* gaseous Ga2(tmeda)(Me)6, from the crystalline phase in P21/c with Z_prim = 2: rev-vdW-DF2 lowest harmonic frequency ω_min 11 cm^-1